DFT results

Q: What does r2SCAN give for SmCoSb2 (P4/nmm)?
A: The sizes of spin moments without 4f moments (with spin-orbit coupling, Co) is 1.37 μB.

Task: estimate the r2SCAN result for Tb2Co2I (P63/mmc).
Answer: sizes of spin moments without 4f moments (with spin-orbit coupling, Co) 1.67 μB and net spin moment without 4f moments (with spin-orbit coupling) 2.82 μB per formula unit

Task: estimate the r2SCAN result for Na4NdPu3S8 (R-3m).
Answer: sizes of spin moments without 4f moments (with spin-orbit coupling, Pu) 4.57 μB and net spin moment without 4f moments (with spin-orbit coupling) 14.54 μB per formula unit

Task: estimate the r2SCAN+U result for Tm2Cu(SO4)2(TeO3)2 (P-1).
Answer: sizes of spin moments without 4f moments (with spin-orbit coupling, Cu) 0.75 μB

Q: What does r2SCAN give for K2Pr2IrO7 (R-3c)?
A: The sizes of spin moments without 4f moments (with spin-orbit coupling, Ir) is 1.11 μB.

Task: estimate the r2SCAN+rVV10 result for K4Pr3NpS8 (R-3m).
Answer: sizes of spin moments without 4f moments (with spin-orbit coupling, Np) 3.54 μB and net spin moment without 4f moments (with spin-orbit coupling) 3.87 μB per formula unit

Q: What does r2SCAN give for double perovskite Nd2MgIrO6?
A: The sizes of spin moments without 4f moments (with spin-orbit coupling, Ir) is 0.27 μB.